Computed values

gas-phase ion-pair formation e⁻ + S(NHMe)(NEtMe) → S(NEtMe)⁻ + NHMe⁺ (rearranged) + e⁻ by PBE0-D3(BJ)//ωB97X-D3(BJ) (remark: not checked against measurements) => thermochemical threshold at 0 K 7.17 eV
gas-phase ion-pair formation e⁻ + BMe2(acac) → BMe2⁺ + acac⁻ + e⁻, acac: acetylacetonato by r2SCAN-D4//ωB97X-D3(BJ) (remark: not checked against measurements) => thermochemical threshold at 0 K 8.78 eV
gas-phase e⁻ + TiCl₄(C5H5N) → [TiCl₃(C5H5N)]⁺ + Cl + 2 e⁻, py: pyridine by ωB97M-V//ωB97X-D3(BJ) (remark: not checked against measurements) => thermochemical threshold at 0 K 9.94 eV
gas-phase dissociative ionization e⁻ + CoCp(CO)(NMe3) → Co(CO)(NMe3) + Cp⁺ + 2 e⁻ by PBE0-D3(BJ)//ωB97X-D3(BJ) (remark: not checked against measurements; a ground state's spin is unsure) => thermochemical threshold at 0 K 11.14 eV